{"compound": "Lu-Ru compound LuRu", "space_group": "No. 221", "method": "r²SCAN + SOC", "remark": "not checked against measurements", "ρ₀ × λ, isotropic constant electron mean free path [×10⁻¹⁶ Ω m²]": 7.02}
{"compound": "MgRh6As4", "space_group": "P-6m2", "system": "r2SCAN structure", "method": "r²SCAN + SOC", "a-axis ρ₀λ figure of merit in the constant-mean-free-path approximation [×10⁻¹⁶ Ω m²]": 23.9, "product of bulk resistivity and electron mean free path for current along c, with constant mean free path [×10⁻¹⁶ Ω m²]": 23.8, "ρλ (constant λ, from direction-averaged σ) [×10⁻¹⁶ Ω m²]": 23.9}
{"compound": "Ca", "space_group": "Im-3m", "method": "r2SCAN", "remark": "not checked against measurements; the lattice has imaginary phonons at 295 K in one or more functionals", "ρ₀ × λ, isotropic constant electron mean free path [×10⁻¹⁶ Ω m²]": 11.0}
{"compound": "Ni-In compound Ni₂In₃", "space_group": "No. 164", "system": "r2SCAN structure", "method": "LAK", "a-axis ρ₀λ figure of merit in the constant-mean-free-path approximation [×10⁻¹⁶ Ω m²]": 13.5, "product of bulk resistivity and electron mean free path for current along c, with constant mean free path [×10⁻¹⁶ Ω m²]": 21.2, "ρλ (constant λ, from direction-averaged σ) [×10⁻¹⁶ Ω m²]": 15.3}
{"compound": "Ni-Ga compound Ni₂Ga₃", "space_group": "No. 164", "system": "r2SCAN structure", "method": "r²SCAN + SOC", "a-axis ρ₀λ figure of merit in the constant-mean-free-path approximation [×10⁻¹⁶ Ω m²]": 11.6, "product of bulk resistivity and electron mean free path for current along c, with constant mean free path [×10⁻¹⁶ Ω m²]": 18.6, "ρλ (constant λ, from direction-averaged σ) [×10⁻¹⁶ Ω m²]": 13.3}
{"compound": "LuRuB4", "space_group": "Pbam", "system": "r2SCAN structure, axes c < a < b", "method": "PBEsol", "a-axis ρ₀λ figure of merit in the constant-mean-free-path approximation [×10⁻¹⁶ Ω m²]": 24.4, "ρ₀λ product along b (constant mean free path approximation) [×10⁻¹⁶ Ω m²]": 25.9, "product of bulk resistivity and electron mean free path for current along c, with constant mean free path [×10⁻¹⁶ Ω m²]": 31.0, "ρλ (constant λ, from direction-averaged σ) [×10⁻¹⁶ Ω m²]": 26.8}
{"compound": "lutetium telluride LuTe₃", "space_group": "No. 63", "system": "r2SCAN structure, axes a < c < b", "method": "PBEsol", "remark": "without dispersion, so weakly bound layers or chains may lie too far apart", "a-axis ρ₀λ figure of merit in the constant-mean-free-path approximation [×10⁻¹⁶ Ω m²]": 13.6, "ρ₀λ product along b (constant mean free path approximation) [×10⁻¹⁶ Ω m²]": 2990, "product of bulk resistivity and electron mean free path for current along c, with constant mean free path [×10⁻¹⁶ Ω m²]": 13.6, "ρλ (constant λ, from direction-averaged σ) [×10⁻¹⁶ Ω m²]": 20.3}
{"compound": "Li-Ru-Ga compound LiRuGa₂", "space_group": "No. 225", "method": "HSE06", "remark": "not checked against measurements", "ρ₀ × λ, isotropic constant electron mean free path [×10⁻¹⁶ Ω m²]": 8.72}
{"compound": "half-Heusler MgPdSb", "method": "HSE06", "remark": "not checked against measurements", "ρ₀ × λ, isotropic constant electron mean free path [×10⁻¹⁶ Ω m²]": 11.4}
{"compound": "osmium boride Os₂B₃", "space_group": "No. 194", "system": "r2SCAN structure", "method": "LAK", "a-axis ρ₀λ figure of merit in the constant-mean-free-path approximation [×10⁻¹⁶ Ω m²]": 13.7, "product of bulk resistivity and electron mean free path for current along c, with constant mean free path [×10⁻¹⁶ Ω m²]": 24.1, "ρλ (constant λ, from direction-averaged σ) [×10⁻¹⁶ Ω m²]": 16.0}
{"compound": "Pt2Mo-type VNi₂", "space_group": "No. 71", "system": "r2SCAN structure, axes a < b < c", "method": "HSE06", "a-axis ρ₀λ figure of merit in the constant-mean-free-path approximation [×10⁻¹⁶ Ω m²]": 4.25, "ρ₀λ product along b (constant mean free path approximation) [×10⁻¹⁶ Ω m²]": 6.63, "product of bulk resistivity and electron mean free path for current along c, with constant mean free path [×10⁻¹⁶ Ω m²]": 15.0, "ρλ (constant λ, from direction-averaged σ) [×10⁻¹⁶ Ω m²]": 6.63}
{"compound": "Sr-Pt-Al compound SrPt₃Al₂", "space_group": "No. 191", "method": "r²SCAN + SOC", "remark": "not checked against measurements; the lattice has imaginary phonons at 295 K in one or more functionals", "a-axis ρ₀λ figure of merit in the constant-mean-free-path approximation [×10⁻¹⁶ Ω m²]": 45.6, "product of bulk resistivity and electron mean free path for current along c, with constant mean free path [×10⁻¹⁶ Ω m²]": 8.13, "orientation-averaged ρ₀λ figure of merit in the constant-mean-free-path approximation [×10⁻¹⁶ Ω m²]": 18.0}